formula & space group & functional & calculated band gap [eV] \\
\hline
EuMoO4 & I41/a & hybrid DFT (HSE06) & 0.9 \\